SnGeO3 (P21/c), Si substituting for Ge, 1 in 8; B3LYP; calculated maximum bandgap in the neighbourhood of the Fermi energy: 3.344 eV; calculated ε(lowest unoccupied) − ε(highest occupied): 3.344 eV
Cu2SiSe3 (Cm, No. 8); r2SCAN; cell length a: 6.765 Å; b: 11.55 Å; lattice constant c: 3.886 Å; mass per unit volume: 5.237 g/cc; avg. NN distance rNN: 2.327 Å; average distance from Cu to its 4 nearest neighbors: 2.399 Å [lab value: Cu2SiSe3 (β, monoclinic, Cc): density 5.237 g/cm³ (X-ray density)]
GaFe12Ge3 (Imm2, No. 44); PET-OMat-S (machine-learned potential); polycrystalline transverse sound velocity: 2.828 km/s; ΘD (elastic): 409.4 K
MoVTi6C4 (R3m, No. 160), neutral vacant carbon site (next to 6 Ti), 24-atom cell, from the pure elements; HSE06 (remark: doubtful: it includes the strain energy of another functional's geometry); formation energy E_f: 2.98 eV